formula; symmetry; case; theory; remark; result
Cd1 Cu2 Ge1 S1 Te3; Cm; valence-band holes; r²SCAN + spin-orbit coupling; The undoped crystal's own electrons and holes change the coefficient by 10 μV/K or more up to 10¹⁸ per cm³ at 300 K, up to 10¹⁹ at 600 K and up to 10²⁰ at 900 K, and the second set's often at heavier doping and lower temperature too. Those values, of which some even have their sign reversed, hang on the gap, and on giving electrons and holes the same relaxation time. r2SCAN usually makes a gap too narrow. HSE06 gives these bands a gap of 0.66 eV; "absolute Seebeck coefficient S(T = 600 K) at doping level N = 1e+18 cm⁻³ -34 μV/K; absolute Seebeck coefficient S(T = 600 K) at doping level N = 1e+19 cm⁻³ 187 μV/K; absolute Seebeck coefficient S(T = 600 K) at doping level N = 1e+20 cm⁻³ 175 μV/K; absolute Seebeck coefficient S(T = 600 K) at doping level N = 1e+21 cm⁻³ 90 μV/K"
As2 Cu1 Ga3 Te2; P-4m2; CB electrons; r²SCAN + spin-orbit coupling; The undoped crystal's own electrons and holes change the coefficient by 10 μV/K or more up to 10¹⁸ per cm³ at 600 K and up to 10¹⁹ at 900 K, and the second set's often at heavier doping and lower temperature too. Those values hang on the gap, and on giving electrons and holes the same relaxation time. r2SCAN usually makes a gap too narrow. HSE06 gives these bands a gap of 0.80 eV; "absolute Seebeck coefficient S(T = 600 K) at doping level N = 1e+18 cm⁻³ -327 μV/K; absolute Seebeck coefficient S(T = 600 K) at doping level N = 1e+19 cm⁻³ -237 μV/K; absolute Seebeck coefficient S(T = 600 K) at doping level N = 1e+20 cm⁻³ -108 μV/K"
Al1 Ba1 O5 Ta1; C2/c; valence-band holes; HSE06 + spin-orbit coupling; -; "absolute Seebeck coefficient S(T = 600 K) at doping level N = 1e+18 cm⁻³ 779 μV/K; absolute Seebeck coefficient S(T = 600 K) at doping level N = 1e+19 cm⁻³ 581 μV/K; absolute Seebeck coefficient S(T = 600 K) at doping level N = 1e+20 cm⁻³ 383 μV/K; absolute Seebeck coefficient S(T = 600 K) at doping level N = 1e+21 cm⁻³ 189 μV/K"
sodium metaniobate (NaNbO3); R3c; CB electrons; HSE06 + spin-orbit coupling; -; "absolute Seebeck coefficient S(T = 600 K) at doping level N = 1e+18 cm⁻³ -737 μV/K; absolute Seebeck coefficient S(T = 600 K) at doping level N = 1e+19 cm⁻³ -539 μV/K; absolute Seebeck coefficient S(T = 600 K) at doping level N = 1e+20 cm⁻³ -345 μV/K; absolute Seebeck coefficient S(T = 600 K) at doping level N = 1e+21 cm⁻³ -174 μV/K"
O4 Sn1 Zr1; C2/c; CB electrons; r²SCAN + spin-orbit coupling; -; "absolute Seebeck coefficient S(T = 600 K) at doping level N = 1e+18 cm⁻³ -642 μV/K; absolute Seebeck coefficient S(T = 600 K) at doping level N = 1e+19 cm⁻³ -445 μV/K; absolute Seebeck coefficient S(T = 600 K) at doping level N = 1e+20 cm⁻³ -261 μV/K; absolute Seebeck coefficient S(T = 600 K) at doping level N = 1e+21 cm⁻³ -108 μV/K"
Cu2 S3 Si1; Cmc2_1; CB electrons; r²SCAN + spin-orbit coupling; -; "absolute Seebeck coefficient S(T = 600 K) at doping level N = 1e+18 cm⁻³ -646 μV/K; absolute Seebeck coefficient S(T = 600 K) at doping level N = 1e+19 cm⁻³ -448 μV/K; absolute Seebeck coefficient S(T = 600 K) at doping level N = 1e+20 cm⁻³ -256 μV/K; absolute Seebeck coefficient S(T = 600 K) at doping level N = 1e+21 cm⁻³ -98 μV/K"
SrGeF6; R-3; electrons; r²SCAN + spin-orbit coupling; -; "absolute Seebeck coefficient S(T = 600 K) at doping level N = 1e+18 cm⁻³ -525 μV/K; absolute Seebeck coefficient S(T = 600 K) at doping level N = 1e+19 cm⁻³ -329 μV/K; absolute Seebeck coefficient S(T = 600 K) at doping level N = 1e+20 cm⁻³ -148 μV/K"
Ag1 Cl2 Cs1; Cmcm; CB electrons; HSE06 + spin-orbit coupling; -; "absolute Seebeck coefficient S(T = 600 K) at doping level N = 1e+18 cm⁻³ -464 μV/K; absolute Seebeck coefficient S(T = 600 K) at doping level N = 1e+19 cm⁻³ -270 μV/K; absolute Seebeck coefficient S(T = 600 K) at doping level N = 1e+20 cm⁻³ -104 μV/K"